ωB97M-V//r2SCAN+rVV10 run on α-cristobalite SiO2(101) with 4.9 single silanols per nm², reaction O-TaCl4* + NH3 → O-TaCl3(NH2)* + HCl (co-reactant's ligand exchange; following O-H* + TaCl5 → O-TaCl4* + HCl; the grafted Ta is bonded to one O and one OH of the surface), 1.63 nm² cell (remark: r2SCAN+rVV10 missed its lab check on barriers) finished: activation energy with respect to the adsorbed reactant = 1.64 eV, transition-state energy relative to the separated reactants = 0.16 eV, reverse barrier from the adsorbed products = 0.04 eV, energetic span δE, max(E_j − E_i) with state j after state i, desorption included = 1.90 eV